r²SCAN run on Hf3Nb2Sb3 (P4/mmm) finished: volumetric mass density = 10.27 g/cc, formation energy with respect to competing phases = 73 meV/atom, atomization energy per atom = 5.40 eV atom⁻¹, D(EF) = 0.50 per eV per atom
GGA-PBEsol run on alpha-quartz SiO2 (P3221) finished: volumetric mass density = 2.59 g/cc [observed: density = 2.65 g/cm³ (α-quartz (low quartz))]
r²SCAN run on Mn3Ni5 (Cmmm, orthorhombic) finished: volumetric mass density = 8.28 g/cc, formation energy with respect to competing phases = 29 meV/atom, atomization energy per atom = 4.34 eV atom⁻¹, D(EF) = 0.62 per eV per atom
r²SCANh run on SmTiO2N (Pmc21) finished: volumetric mass density = 6.93 g/cc
r²SCAN run on SrCa(O2)2 (C2) finished: volumetric mass density = 3.94 g/cc, formation energy with respect to competing phases = 12 meV/atom, atomization energy per atom = 4.66 eV atom⁻¹
r²SCAN run on Ir2HfIn (I4/mmm, tetragonal) finished: volumetric mass density = 16.70 g/cc, formation energy with respect to competing phases = -12 meV/atom, atomization energy per atom = 6.51 eV atom⁻¹, D(EF) = 0.21 per eV per atom
r²SCAN run on Ca3WO6 (R3) finished: volumetric mass density = 4.99 g/cc, formation energy with respect to competing phases = 30 meV/atom, atomization energy per atom = 6.16 eV atom⁻¹
r²SCAN run on Ti4Ru3 (R-3, rhombohedral) finished: volumetric mass density = 7.97 g/cc, formation energy with respect to competing phases = 25 meV/atom, atomization energy per atom = 6.08 eV atom⁻¹, D(EF) = 0.35 per eV per atom
r²SCAN run on LiP3H2 (Cc, monoclinic) finished: volumetric mass density = 1.65 g/cc, formation energy with respect to competing phases = 36 meV/atom, atomization energy per atom = 2.96 eV atom⁻¹
r²SCAN run on BaPtSi3 (I4mm, tetragonal) finished: volumetric mass density = 7.01 g/cc, formation energy with respect to competing phases = 14 meV/atom, atomization energy per atom = 4.99 eV atom⁻¹, D(EF) = 0.33 per eV per atom
r²SCAN run on Cs3SbO4 (Pnma, orthorhombic) finished: volumetric mass density = 4.75 g/cc, formation energy with respect to competing phases = -173 meV/atom, atomization energy per atom = 3.71 eV atom⁻¹
r²SCAN+rVV10 run on Ta11Se2S3 (C2/m, monoclinic) finished: volumetric mass density = 13.24 g/cc, formation energy with respect to competing phases = 78 meV/atom, atomization energy per atom = 7.19 eV atom⁻¹, D(EF) = 0.44 per eV per atom
r²SCAN run on Ba2LuGaSnO3 (P4/nmm, tetragonal) finished: volumetric mass density = 6.85 g/cc, formation energy with respect to competing phases = 9 meV/atom, atomization energy per atom = 5.29 eV atom⁻¹, D(EF) = 0.07 per eV per atom
r²SCAN run on Sn3SiO4(PO4)2 (P1) finished: volumetric mass density = 4.33 g/cc, formation energy with respect to competing phases = 43 meV/atom, atomization energy per atom = 5.27 eV atom⁻¹
r²SCAN+U run on Ba16Cu7ThHfTe7O48 (P4/mmm, tetragonal) finished: volumetric mass density = 6.98 g/cc, formation energy with respect to competing phases = 21 meV/atom
revTPSS run on Ni3GaGeSi4 (P3m1, trigonal) finished: volumetric mass density = 5.90 g/cc, D(EF) = 0.26 per eV per atom
r²SCAN run on LuGe2 (I41/amd) finished: volumetric mass density = 8.82 g/cc, formation energy with respect to competing phases = 12 meV/atom, atomization energy per atom = 4.60 eV atom⁻¹, D(EF) = 0.39 per eV per atom
r²SCAN+rVV10 run on NaLiSiB3 (R-3m, rhombohedral) finished: volumetric mass density = 1.82 g/cc, formation energy with respect to competing phases = 27 meV/atom, atomization energy per atom = 4.57 eV atom⁻¹
r²SCAN+rVV10 run on CuNi3Te4 (C2/m, monoclinic) finished: volumetric mass density = 8.39 g/cc, formation energy with respect to competing phases = 74 meV/atom, atomization energy per atom = 3.74 eV atom⁻¹, D(EF) = 0.62 per eV per atom
r²SCAN run on B3AsO6 (Cc, monoclinic) finished: volumetric mass density = 2.29 g/cc, formation energy with respect to competing phases = 35 meV/atom, atomization energy per atom = 6.04 eV atom⁻¹
r²SCAN+rVV10 run on Sr8Bi2Te5 (I4/mmm, tetragonal) finished: volumetric mass density = 4.79 g/cc, formation energy with respect to competing phases = 136 meV/atom, atomization energy per atom = 3.80 eV atom⁻¹, D(EF) = 0.10 per eV per atom
r²SCAN run on hcp cadmium metal, no spin finished: volumetric mass density = 8.44 g/cc, atomization energy per atom = 1.07 eV atom⁻¹, D(EF) = 0.229 per eV per atom [observed: Cd (P63/mmc): cohesive energy = 27 kcal/mol, or 1.17 eV per atom (298 K); Cd (distorted hexagonal, P63/mmc): density = 8.65 g/cm³]
r²SCAN+rVV10 run on Lu2Sc2C3 (I2_13, cubic) finished: volumetric mass density = 7.80 g/cc, formation energy with respect to competing phases = 17 meV/atom, atomization energy per atom = 6.41 eV atom⁻¹
r²SCAN run on Ta2NbAu4 (I4/mmm) finished: volumetric mass density = 16.74 g/cc, formation energy with respect to competing phases = 30 meV/atom, atomization energy per atom = 5.27 eV atom⁻¹, D(EF) = 0.43 per eV per atom
r²SCAN+rVV10 run on Ca2Mg7NiTe9 (R3m, rhombohedral) finished: volumetric mass density = 4.89 g/cc, formation energy with respect to competing phases = 56 meV/atom, atomization energy per atom = 3.45 eV atom⁻¹
r²SCAN+rVV10 run on AlHI2 (P21) finished: volumetric mass density = 3.58 g/cc, formation energy with respect to competing phases = 24 meV/atom, atomization energy per atom = 2.74 eV atom⁻¹
r²SCAN+rVV10 run on NaScMgB3 (P-3m1) finished: volumetric mass density = 2.48 g/cc, atomization energy per atom = 4.81 eV atom⁻¹, D(EF) = 0.237 per eV per atom
r²SCAN run on BaMg2N2 (P-3m1, trigonal) finished: volumetric mass density = 4.53 g/cc, formation energy with respect to competing phases = 80 meV/atom, atomization energy per atom = 3.76 eV atom⁻¹
r²SCAN+rVV10 run on W18ReS35 (P3m1) finished: volumetric mass density = 7.93 g/cc, formation energy with respect to competing phases = 84 meV/atom, atomization energy per atom = 5.75 eV atom⁻¹
r²SCAN run on BaSi2Te5 (Fd-3m) finished: volumetric mass density = 4.61 g/cc, formation energy with respect to competing phases = 27 meV/atom, atomization energy per atom = 3.43 eV atom⁻¹
r²SCAN run on CoPt2Cu (R-3m, rhombohedral) finished: volumetric mass density = 15.71 g/cc, formation energy with respect to competing phases = 60 meV/atom, atomization energy per atom = 5.11 eV atom⁻¹, D(EF) = 0.75 per eV per atom
r²SCAN+rVV10 run on La3Zn3As3N2 (Pmmn, orthorhombic) finished: volumetric mass density = 6.41 g/cc, formation energy with respect to competing phases = -35 meV/atom, atomization energy per atom = 4.41 eV atom⁻¹